originally adsorbate-free Si(100) with buckled dimer rows in p(2×2) order, with 10.2 H nm⁻² added by adsorption, removal of one surface atom as SiH4(g), A = 1.18 nm² per surface cell | r2SCAN+rVV10 (remark: not checked against measurements; a rebuilt layer, which a real surface needn't reach; an upper bound) | removal energy (at the easiest site found, with any ligands taken from the surface): 3.90 eV